crystal  case  functional  remark  normal traction at 0% strain [GPa]  normal traction at 3% strain [GPa]  normal traction at 6% strain [GPa]  normal traction at 9% strain [GPa]  normal traction at 12% strain [GPa]  normal traction at 13.5% strain [GPa]
Σ3 (55-1)/(117)[1-10] asymmetric tilt grain boundary in fcc Cu  53-site bicrystal, 2.5 Å wide at its narrowest, GBs every 13 Å, 450 eV basis cutoff, strained along the GB normal at 0 K with lateral lattice constants fixed, ε = 0 at the pristine bicrystal length, positive = tensile  GGA-PBEsol  -  0.0  5.4  9.6  13.4  14.3  15.5
the (30-31)[1-210] symmetric tilt grain boundary in hcp Ru  pulled along its normal at 0 K with the lateral lattice held, 60-site bicrystal 2.7 Å across at its narrowest with boundaries 12 Å apart, 450 eV cutoff, strain counted from the clean bicrystal's length, tension positive  RPBE  a lower structure of the boundary may exist; the cell's two boundaries interact  0.0  11.3  18.4  21.7  24.8  26.2